crystal  space group  system  functional  remark  average outward movement of the atoms coordinating the defect site [Å]  maximum atomic displacement in the host lattice [Å]
Ti8PdSi2Sb4  C2  neutral Pd-on-Sb antisite, 30-atom cell  DFT-r2SCAN  -  -0.043  0.147
Fr4IrO4  #12  neutral missing francium atom (VFr) (6-fold site), 36-atom cell  DFT-PBEsol  not the ground state  0.216  0.294
Tl6SI4  #128  neutral missing thallium atom (VTl) (site 2 of 2), 44-atom cell  DFT-r2SCAN  -  0.166  0.202
ordered In0.625Ga0.375Sb  #1  neutral missing antimony atom (VSb) (site 8 of 8), 32-atom cell  DFT-r2SCAN  -  -0.680  3.102
Rb2KAt3  #164  neutral missing rubidium atom (VRb), 24-atom cell  DFT-r2SCAN  -  0.067  0.070
Ag2Al3  R-3m  neutral Al vacancy (next to 3 Ag and 9 Al), 35-atom cell  DFT-r2SCAN  -  -0.032  0.056
Ca2NiC2  P-3m1  neutral Ni vacancy, 30-atom cell  DFT-r2SCAN  -  0.033  0.047
HfFe6Ga6  #71  neutral hafnium-on-gallium antisite (HfGa) (site 1 of 3), 26-atom cell  DFT-r2SCAN  -  0.020  0.377
Ti3Al2  #166  neutral missing titanium atom (VTi) (next to 6 Al and 8 Ti), 35-atom cell  DFT-r2SCAN  -  -0.092  0.280
MgRuNiGa  #216  neutral nickel-on-magnesium antisite (NiMg), 32-atom cell  DFT-r2SCAN  -  -0.085  0.119
Nb5WC3N3  #156  neutral missing carbon atom (VC) (site 1 of 3), 48-atom cell  DFT-r2SCAN  -  0.043  0.047
V4Cr2Mn3  #164  neutral vanadium-on-chromium antisite, 36-atom cell  DFT-r2SCAN  -  0.014  0.026